DFT results

crystal, space group, case, method, remark, result, measured
(010) Au3 Cu2 In1 surface, "Cmmm, orthorhombic", 19.4 Å slab, hybrid DFT (HSE06), -, density of states within about 0.2 eV of the Fermi level 0.252 states/eV per atom, -
SnGe2Si4, C2, "Al substituting for Si (site 2 of 8), 1 in 16", MACE-MPA-0 (machine-learned potential), -, substitution energy 0.20 eV, -
K2 O5 S2, "P2₁/m, monoclinic", "neutral S-site vacancy (next to 2 O), 36-atom supercell, referenced to the pure elements", SevenNet-0 (machine-learned potential), -, formation energy 3.34 eV, -
BaNi2Ga2, I4/mmm, "(100) surface, 4.2 Å film", HSEsol, -, calculated band gap 0.00 eV, -
Hf3 In2 Pd1 Pt2 Zn1, "Amm2, orthorhombic", -, hybrid DFT (HSE06), -, calculated band gap 0.00 eV, -
Ir1 Nb2 Rh1, "P4/mmm, tetragonal", "Ni replacing Rh, x_Ni = 12.5%", r²SCAN+SOC, -, density of states within about 0.4 eV of the Fermi level 0.791 states/eV per atom, -
Sb3 Zn1 Zr5, "P6₃/mcm, hexagonal", -, DFT (r2SCAN), -, density of states within about 0.4 eV of the Fermi level 0.479 states/eV per atom, -
(110) Ag4 Ba3 Sn2 surface, "C2/m, monoclinic", 8.9 Å slab, MS-PBEl, -, work function 3.21 eV, -
Br5 Cl1 Li1 Na1 Pb2, "P1, triclinic", -, PET-OMat-S+D3(BJ) (machine-learned potential), -, volume 29.8 Å³ per atom, -
Ag1 Ca2 P3 Zn2, "P6₃/mmc, hexagonal", "neutral antisite P on the Zn sublattice, supercell of 48 atoms", DFT (r2SCAN), doubtful, net spin moment of the cell 0.395 μB; largest spin moment on one atom 0.106 μB, -
KH3Cu2P2O8F2, C2/m, "neutral F interstitial, 36-atom cell", DFT (r2SCAN), -, net spin moment of the cell 5 μB; largest spin moment on one atom 0.924 μB, -
(001) Cr1 F6 Na1 surface, "Fm3̄m, cubic", 12.2 Å slab, DFT (r2SCAN), "doubtful: the run may have ended in a false, metastable or unconverged electronic or spin state", calculated band gap 0.00 eV, -
Al4 Pt1 Si1, "R3̄m, rhombohedral", "neutral Pt-site vacancy, supercell of 24 atoms", hybrid DFT (HSE06), -, density of states within about 0.4 eV of the Fermi level 0.265 states/eV per atom, -
NiC2N2S2, C2/m, -, DFT (LDA), -, formation energy 0.14 eV per atom, "formation enthalpy 22.8 kcal/mol, or 0.141 eV/atom (298 K)"
Hf2TiC3, P-3m1, "neutral Hf vacancy (site 2 of 2), 48-atom cell, from the pure elements", DFT-PBEsol, doubtful: the cell's symmetry or starting geometry may have kept it from a lower structure, formation energy 9.86 eV, -
Al2 Ga1 In1 P4, "P222₁, orthorhombic", "Zn replacing Ga, 1 out of 4", DFT-PBEsol, doubtful, net spin moment of the cell 0.079 μB; largest spin moment on one atom 0.011 μB, -